Simulation summary

crystal  space group  case  method  theoretical electronic band gap [eV]
trigonal Pb3S2Te  P-3m1, trigonal  P3m1 ordering, 17% unlike pairs  B1WC  0.93